[r2SCAN meta-GGA] SrFeO4 (strontium ferrate(VI)) [No. 88], (121) facet (remark: may be polar): surface energy = 0.85 J/m2